DD-r²SCAN predicts that N on O's site in Si2N2O in Cmc21 (in its lowest form at each charge) (remark: not checked against measurements) has a relaxation volume (charge state -1, electron reservoir at the VBM) of 4.2 Å3, a relaxation volume at charge -1, Fermi level at the bottom of the conduction band of -5.9 Å3, a gradient of formation energy against tensile biaxial strain, (001) plane, charge -1, p-type limit (EF at VBM) of -108 meV/% and a dE^f/dε under [100] uniaxial tension, charge state -1, EF = EV of -98 meV/%.

PBEsol at r²SCAN's lattice gives B on Si's site next to interstitial F in alpha-quartz SiO2 in P3221 (charge -1, C1 symmetry, local vibrational mode: the highest of 4, mainly a stretch of O-B) (remark: its lab check passed, but had no case like this) an ω_harm of 1358 1/cm.

LAK on r²SCAN geometries gives an O atom (bonded to 3 Ga and 1 Zn at 1.81 to 2.32 Å) in gallium zinc oxide (amorphous, 1 Ga per 1 Zn) (melt-quench model no. 1, without defects) (remark: such values missed their lab check; a learned potential made the glass) a ¹⁷O quadrupolar coupling constant C_Q of -2.98 MHz.

HSE06 (partly with r²SCAN force constants) + T-matrix and Boltzmann transport gives vanadium replacing Si in 4H-silicon carbide (orientation-averaged, quasicubic silicon position in the 4H lattice, net charge -1, 2 unpaired e⁻, defect conc. 1 x 10^20 cm^-3, free-carrier scattering not included) (remark: the same calculation in r2SCAN missed its lab check on dopants that give free carriers; the defect's scattering is probably a little low; leaves out scattering by the defect's spin or reorientation; from a small supercell, whose images affect the defect strongly) a LTC at room temperature with the defect modelled solely by changes in interatomic force constants of 294 W/m·K.

DFT (r2SCAN) predicts that B trapped at a vacancy of Al in RhAl in Pm-3m (B next to 4 Rh and 1 Al) has a B LVM energy (lowest of 3 modes, fixed host) of 33 meV, an intermediate ħω of the three localized B modes in a rigid host lattice of 48 meV and a highest vibrational mode energy ħω of B (host atoms fixed) of 48 meV.

DFT (r2SCAN) gives an In atom (with a share of the trapped electrons; neighbours O at 2.07, 2.22, 2.23 and 2.27 Å; nearest metal Zn at 2.80 Å; 3.29 Å from the defect) at interstitial H (charge -1; as a hydroxyl; nearest metals In at 2.6 Å, In at 2.7 Å, In at 2.7 Å, Zn at 2.9 Å and Zn at 3.1 Å) in amorphous In-Zn oxide (In:Zn = 1:1) (remark: not checked against measurements; a learned potential made the glass; metals trap two of the electrons, and in HSE06 such forms are almost never as stable as charge +1; includes a lasting rearrangement of the glass; without the cell's charged background, about 0.2 eV higher per unit of positive charge; with the core hole its sign may differ) an In 1s XPS binding energy shift (initial-state approximation) referenced to the mean of all In sites in the defect-free film of 0.40 eV and an initial-state indium 1s core-electron binding energy minus that of the same atom without the defect of 0.54 eV.

hybrid DFT (HSE06) predicts that O at an interstitial site in a-In2O3 (EF = Ec, μ = ½E(O2), O_a–O_b peroxo species when q = 0, r(O_a–In) = 2.12, 2.20 Å, r(O_b–In) = 2.17, 2.21 Å) (remark: a learned potential made the glass; not checked against measurements, and a related check on crystals missed; a single hole may be bound too weakly; one site in one model) has a formation energy in charge state -1 of 1.16 eV.

DD-r²SCAN predicts that Re replacing Hf in monoclinic hafnium oxide in P2_1/c (net spin moment: 0 μB for charge -3, 1 μB for charge -4, metastable defect configuration for charge -3) (remark: one charge is never the lowest (negative U); a lower electronic state was found) has a (3-/4-) level relative to the valence band maximum of 4.71 eV and a (3-/4-) level's depth below the conduction band minimum of 1.87 eV.

PBEsol ΔSCF on r²SCAN+rVV10 geometries predicts that a Si atom (in Cl2Si; bonded to 2 Cl, and to 3 Ru of the surface) of reacted SiHCl3 (split into Cl2Si (on Ru), H (on Ru) and Cl (on Ru)) on uncovered (0001) face of ruthenium (0.99 nm⁻² coverage) (remark: not checked against measurements; other products may be lower) has a Si 2p3/2 core-level shift relative to Si bonded to H and 3 Cl in gas-phase SiHCl3, with the work function of the adsorbate-free surface added of -3.99 eV.

hybrid DFT (HSE06) predicts that an Y interstitial in diamond cubic silicon in Fd-3m (charge +1, spin 1, about C3v symmetry, nucleus: Si with 4 Si at 2.33 to 2.50 Å and 1 Y at 2.87 Å, 2.87 Å from the atom with the most spin, mean of 3 alike) (remark: the ground state is unsure) has a local spin population from Voronoi analysis of 0.115 electrons, a net s-electron spin within the atom's projector augmented-wave sphere of 0.001 electrons, a spin-up minus spin-down p occupation in the atom's PAW sphere of 0.032 electrons and an atomic d spin population ρd (PAW sphere) of 0.002 electrons.

DFT (r2SCAN) predicts that Li on Zn's site next to interstitial H in wurtzite ZnO in P63mc (charge 0, C3v symmetry, local vibrational mode: the 5th highest of 5, 2-fold degenerate, in a phonon gap) has a lower of the kinetic energy distribution (KED) fractions for the 2 zinc atoms 2.61 Å from the defect's lithium of 0.06, a KE(defect H)/KE(mode) of 0.05 and a mode kinetic energy fraction on O at 0.97 Å from the defect's H of 0.04.

DFT (r2SCAN) gives Ru at the Cu/TaN coincidence phase boundary, (111) plane of Cu against the Ta-terminated (0001) plane of WC-type TaN (solute in place of Cu, 1.1 Å away from the interface plane, areal density one solute per 0.66 nm², 4:3 cell matching, rotation angle 30°, TaN in-plane strains of -0.6% and -0.6%) (remark: not checked against measurements; an idealized interface, with no sites tried inside the TaN) an energy change on moving the solute from a substitutional site in bulk Cu to the segregation site of -0.53 eV.

r²SCAN+rVV10//rev-vdW-DF2 predicts that CH2CHCHCH2 on Mo(110) (remark: the same calculation in rev-vdW-DF2 missed its lab check) has a ΔE_ads (negative for stable adsorption) of -3.27 eV and an E_form using CH4 gas and H2 gas as references of 2.08 eV.

DFT (r2SCAN) predicts that a vacancy of Y in cubic Y2O3 in Ia-3 (charge -3, on the Y site with 6 O at 2.28 Å) (remark: such values missed their lab check, which had only other elements) has an initial-state contribution to the Y 3d XPS binding-energy shift from the pristine crystal, averaged over 6 atoms 3.5 Å from the defect centre of -1.02 eV and an initial-state contribution to the Y 3d XPS binding-energy shift from the pristine crystal, averaged over 4 atoms 4.0 Å from the defect centre of -0.86 eV.

PBEsol + dilute-defect thermodynamics predicts that Al2 Ti1 in Cmmm (off-stoichiometric with 0.2 at% extra Ti, axes chosen so that a < b) (remark: the same calculation in r2SCAN missed its lab check on diffusion in compounds; a lower path may exist) has a total effective activation energy along b for diffusion by vacancy pairs (divacancies) at 300 °C, formation plus migration of 4.88 eV and a Q_eff for Ti interstitial-mediated diffusion, ∥ b, 300 °C (E_f + Em) of 5.28 eV.

LC-ωPBE-D3(BJ)/SMD//B3LYP-D4 with no outer waters predicts that the reaction [Zn(H2O)6]²⁺(aq) + I⁻(aq) ⇌ [ZnI(H2O)5]⁺(aq) + H2O (remark: the same calculation in ωB97M-V/SMD missed its lab check; the method's mean absolute error on like measurements is 8.8 log units) has a log10 of the complex formation constant at 25 °C of 4.0.